ScNbInC (P63mc), (10-10) surface, 8.4 Å film
functional: DFT-PBEsol
remark: doubtful: it includes the strain energy of another functional's geometry
surface energy: 2.39 J/m^2

PtAl (P4/mmm), (110) surface, 4.5 Å film
functional: DFT-PBEsol
surface energy: 1.20 J/m^2

monoclinic WP$_{2}$ (1 0 0) (C2/m, monoclinic), d$_{slab}$ = 7.4 Å
functional: DFT-PBEsol
surface energy: 1.81 J/m^2

orthorhombic FeCoNi$_{2}$ (1 1 0) (Pmmm, orthorhombic), d$_{slab}$ = 6.0 Å
functional: EAM (force field)
surface energy: 1.72 J/m^2